| formula | case | method | remark | mean Bader charge of the cations in cation layer 7 from the face the polarization points toward [e] | mean Bader charge of the cations in cation layer 8 from the face the polarization points toward [e] |
|---|---|---|---|---|---|
| unsupported (001) nanosheet comprising 8 cationic layers of orthorhombic Pca21-Hf$_{0.5}$Zr$_{0.5}$O$_{2}$ | polar axis ∥ c, alternating Hf/Zr planes, relaxed in-plane cell, as-cut areas, clean, +/− faces from as-cut P | r2SCAN+rVV10 | not checked against measurements; the film left that phase as it relaxed, and what it became depends on the search | 2.64 | 2.61 |
| unsupported (011) nanosheet comprising 8 cationic layers of orthorhombic Pca21-ZrO$_{2}$ | biaxially strained by -1.5%, bare surfaces, polar axis [001], surface polarity assigned as cut | r2SCAN+rVV10 | not checked against measurements; the film left that phase as it relaxed, and what it became depends on the search | 2.65 | 2.62 |